Computed values

According to DFT (PBEsol), a neutral missing Si atom (VSi) (site 3 of 5) in GeSi₁₁ [C222, no. 21] (24-atom cell, Ge-rich) has an E_form of 3.31 eV.
At the N12 level, a neutral Cr vacancy in Hf2TiCrN4 [I-4m2] (32-atom cell, from the pure elements) (remark: doubtful: it includes the strain energy of another functional's geometry) shows an E_form of -0.16 eV.
At the r2SCAN meta-GGA level, neutral P on the In site (PIn) (site 1 of 3) in ordered In₀.₈₇₅Al₀.₁₂₅P [Fmm2, no. 42] (32-atom cell, from the pure elements) shows an E_form of 2.76 eV.
At the MS0 level, neutral Ga on the Pd site (GaPd) in RuPdGa₂ [Fm-3m, no. 225] (32-atom cell, from the pure elements) (remark: doubtful: it includes the strain energy of another functional's geometry) shows an E_form of 2.61 eV.
At the vdW-DF2 level, a neutral native Sb interstitial (Sbᵢ) in FeNiSb₆ [C2/m, no. 12] (32-atom cell, from the pure elements) (remark: doubtful: it includes the strain energy of another functional's geometry) shows an E_form of 2.95 eV.
At the r2SCAN meta-GGA level, a neutral missing Pd atom (VPd) (site 1 of 5) in PtPd₁₂Bi₃ [P4/mmm, no. 123] (32-atom cell, from the pure elements) shows an E_form of 1.53 eV.
At the PBEsol+D3(BJ) level, a neutral Al vacancy (site 4 of 4) in InAl4As2Sb3 [Cm] (30-atom cell, from the pure elements) (remark: doubtful: it includes the strain energy of another functional's geometry) shows an E_form of 2.84 eV.
According to PET-OMat-S (machine-learned potential), a neutral missing Mg atom (VMg) (site 1 of 2) in ordered MgHf₀.₅Zr₀.₅Rh₂ [P4/mmm, no. 123] (32-atom cell, from the pure elements) has an E_form of 2.44 eV.
According to r²SCAN+rVV10+SOC, a neutral missing Te atom (VTe) (site 8 of 8) in Ti₂Pd₃Te₈Se₂ [P3m1, no. 156] (45-atom cell, from the pure elements) (remark: doubtful: it includes the strain energy of another functional's geometry) has an E_form of 1.78 eV.
According to BEEF-vdW, a neutral missing Rh atom (VRh) (site 5 of 5) in WRh₅ [Amm2, no. 38] (36-atom cell, W-rich) (remark: doubtful: it includes the strain energy of another functional's geometry) has an E_form of 1.80 eV.
At the HSE06 hybrid DFT level, a neutral missing Pt atom (VPt) (site 2 of 3) in Ca₂Pt₄CuGe₃ [P-4m2, no. 115] (30-atom cell, from the pure elements) (remark: doubtful: it includes the strain energy of another functional's geometry) shows an E_form of 1.38 eV.
According to MS1, a neutral missing Nb atom (VNb) in NbPd₆Sn [P4/mmm, no. 123] (32-atom cell, from the pure elements) (remark: doubtful: it includes the strain energy of another functional's geometry) has an E_form of 2.15 eV.
At the SCAN+rVV10 level, neutral Nb on the W site (NbW) (next to 2 Nb and 6 Ta) in Ta₂NbW₃ [Cmmm, no. 65] (36-atom cell, from the pure elements) (remark: doubtful: it includes the strain energy of another functional's geometry) shows an E_form of 0.16 eV.
According to DFT (PBEsol), neutral Ni on the Se site (NiSe) in Ni₃Bi₂Se₂ [I2₁3, no. 199] (28-atom cell, from the pure elements) has an E_form of 2.33 eV.
At the r2SCAN meta-GGA level, a neutral missing Rh atom (VRh) (site 1 of 2) in Rh₄PtAl₅ [P4/mmm, no. 123] (40-atom cell, from the pure elements) shows an E_form of 2.33 eV.
At the vdW-DF3-opt1 level, neutral In on the Ru site (InRu) in Y₆RuIn₂ [P-62m, no. 189] (54-atom cell, from the pure elements) (remark: doubtful: it includes the strain energy of another functional's geometry) shows an E_form of 0.00 eV.
At the DFT (PBEsol) level, a neutral N vacancy (site 1 of 2) in Hf7TiC6N2 [Cm] (32-atom cell, from the pure elements) shows an E_form of 3.53 eV.
At the r2SCAN meta-GGA level, a neutral native Mg interstitial (Mgᵢ) in MgYSn₂ [I-42m, no. 121] (32-atom cell, from the pure elements) shows an E_form of 1.12 eV.
At the DFT (PBEsol) level, a neutral missing O atom (VO) in Sr₇Bi₃O₂ [I4/mmm, no. 139] (24-atom cell, from the pure elements) shows an E_form of 6.31 eV.
At the vdW-DF3-opt2 level, a neutral missing W atom (VW) (next to 3 Ti and 11 W) in TiW₆ [R-3m, no. 166] (28-atom cell, Ti-rich) (remark: doubtful: it includes the strain energy of another functional's geometry) shows an E_form of 4.61 eV.
At the DFT (PBEsol) level, a neutral missing Sb atom (VSb) in Ti₅TaSb₂ [P-4m2, no. 115] (32-atom cell, from the pure elements) shows an E_form of 4.48 eV.
At the optPBE-vdW level, a neutral native Se interstitial (Seᵢ) in LaSnSe [I4/mmm, no. 139] (30-atom cell, from the pure elements) (remark: doubtful: it includes the strain energy of another functional's geometry) shows an E_form of -0.16 eV.
According to LAK, a neutral missing Sb atom (VSb) in Al₇P₄Sb₃ [R3, no. 146] (42-atom cell, from the pure elements) (remark: doubtful: it includes the strain energy of another functional's geometry) has an E_form of 3.67 eV.
At the DFT (PBEsol) level, a neutral missing Pd atom (VPd) in HfPd₂In [P4/mmm, no. 123] (32-atom cell, from the pure elements) shows an E_form of 1.83 eV.